Q: What does one-shot HSE06 on r²SCAN+rVV10 orbitals and geometries give for a slab model of the monoclinic Hf0.5Zr0.5O2 (011) surface (P21/c, free-standing, 8 cation layers) (alternating planes of hafnium and zirconium, oxygen atoms added as peroxide, 1 on each face per 38 Å² cell) (remark: not checked against measurements)?
A: The γ_surf (mean of both faces, relative to the crystal and free O2 at 0 K) is 1.6 J/m², the ΔE vs. bulk m-phase (P21/c) and free O2 at 0 K is 482.5 meV per cation, the E_ads per O bound as peroxide (vs. bare film + O2, negative if favorable) is 0.231 eV and the ionization potential change ΔI compared with the bare slab (bulk valence band top to vacuum level, both faces averaged) is 1.24 eV.